Calculated properties

r²SCAN+rVV10 predicts that the reaction O(g) → O(surface) on initially bare Ir(100), after adsorbing 6.8 O per nm² (1.18 nm² cell) (remark: this method missed its lab check) has a mean ΔE_rxn from zero up to this coverage of -5.04 eV.

r²SCAN+rVV10 predicts that the reaction OH(surface) + HF(g) → F(surface) + H2O(g) on hydroxylated monoclinic ZrO₂(001) surface bearing 7.5 bridging OH/nm², after 3.7 OH/nm² were substituted by F (1.07 nm² supercell) (remark: not checked against measurements) has a mean ΔE_rxn from zero up to this coverage of -0.48 eV and a mean reaction energy between 1.9 nm⁻² and this coverage of -0.47 eV.

HSE06//r²SCAN+rVV10 predicts that the reaction O(surface) + 2 HCl(g) → 2 Cl(surface) + H2O(g) on (0001) face of α-quartz (SiO₂), originally adsorbate-free and capped by Si-O-Si bridges, with 0.7 × 10¹⁴ O atoms/cm² each replaced by 2 Cl (1.44 nm² supercell) (remark: not checked against measurements; a rebuilt layer, which a real surface needn't reach) has a mean ΔE_rxn from zero up to this coverage of -0.08 eV.

HSE06//r²SCAN+rVV10 predicts that the reaction HF(g) → HF(surface, split or whole) on initially bare α-MoO₃(010) slab carrying 10.8 adsorbed HF per nm² (1.29 nm² supercell) (remark: not checked against measurements; a rebuilt layer, which a real surface needn't reach; the slab may be too thin) has a mean ΔE_rxn from zero up to this coverage of -0.40 eV and a mean reaction energy between 7.0 nm⁻² and this coverage of -0.34 eV.

RPBE//r²SCAN+rVV10 gives the reaction NH2(surface) + HCl(g) → Cl(surface) + NH3(g) on slab of GaN(0001) passivated with NH₂ on ¾ of its uppermost Ga atoms and NH₃ on the remaining ¼, after one-for-one replacement of NH₂ by Cl to a coverage of 2.9 Cl/nm² (1.05 nm² supercell) (remark: not checked against measurements; the polar slab has an unscreened field) a mean ΔE_rxn from zero up to this coverage of -1.08 eV and a mean reaction energy between 1.0 nm⁻² and this coverage of -0.99 eV.

RPBE//r²SCAN+rVV10 predicts that the reaction 1/2 Br2(g) → Br(surface) on initially bare W(110), after adsorbing 7.1 Br per nm² (0.85 nm² cell) (remark: r2SCAN+rVV10 missed its lab check) has a mean ΔE_rxn from zero up to this coverage of -1.89 eV and a mean reaction energy between 4.7 nm⁻² and this coverage of -1.44 eV.

r²SCAN+rVV10 gives the reaction O(surface) + F2(g) → 2 F(surface) + 1/2 O2(g) on initially bare (1-102) surface of α-Al₂O₃ after O → 2 F exchange at 1.6 O sites per nm² (1.22 nm² supercell) (remark: not checked against measurements; a rebuilt layer, which a real surface needn't reach) a mean ΔE_rxn from zero up to this coverage of -5.36 eV.

HSE06//r²SCAN+rVV10 gives the reaction H(g) → H(surface) on initially bare GaAs(110), after adsorbing 5.9 H per nm² (1.35 nm² cell) (remark: r2SCAN+rVV10 missed its lab check on metals) a mean ΔE_rxn from zero up to this coverage of -2.39 eV.

rev-vdW-DF2//r²SCAN+rVV10 gives the reaction H(surface) + HF(g) → F(surface) + H2(g) on Ge(100)-(2×1) passivated with one H per dimer atom, in which 1.6 H/nm² have been swapped for F (1.28 nm² supercell) (remark: r2SCAN+rVV10 missed its lab check on metals) a mean ΔE_rxn from zero up to this coverage of -0.39 eV and a mean reaction energy between 0.8 nm⁻² and this coverage of -0.40 eV.

rev-vdW-DF2//r²SCAN+rVV10 predicts that the reaction HCl(g) → HCl(surface, split or whole) on TiO₂-terminated (001) surface of tetragonal SrTiO₃, bare before adsorbing 9.9 HCl per nm² (1.21 nm² supercell) (remark: not checked against measurements; a rebuilt layer, which a real surface needn't reach) has a mean ΔE_rxn from zero up to this coverage of -1.13 eV and a mean reaction energy between 7.4 nm⁻² and this coverage of -0.45 eV.

rev-vdW-DF2//r²SCAN+rVV10 gives the reaction H2S(g) → S(surface) + H2(g) on TiN(100) + 16.8 S/nm² (adsorbed on the bare surface) (0.71 nm² supercell) (remark: not checked against measurements; a rebuilt layer, which a real surface needn't reach; the slab may be too thin) a mean ΔE_rxn from zero up to this coverage of -0.03 eV.

RPBE//r²SCAN+rVV10 gives the reaction Cl(g) → Cl(surface) on initially bare Si-Co-Si-trilayer-terminated CoSi₂(111) after adsorption of 0.9 Cl per nm² (1.10 nm² supercell) (remark: not checked against measurements) a mean ΔE_rxn from zero up to this coverage of -2.77 eV.